Formula	Symmetry	Method	Remark	Mean altermagnetic splitting in HSE06 [eV]
Cu₆FeO₈	Fm-3m	a test of r²SCAN+U's magnetic order (no splitting calculated)	not an altermagnet	0.000
perovskite GdGaO₃	-	a test of r²SCAN's magnetic order (no splitting calculated)	not an altermagnet	0.000
Bi₃FeO₆	Cmc2₁	a study of an altermagnet's splitting in HSE06 (with r²SCAN's k-mesh correction)	from a coarse k-mesh	0.025
Ni₇(PO₄)₆	P-1	a test of r²SCAN+U's magnetic order (no splitting calculated)	not an altermagnet	0.000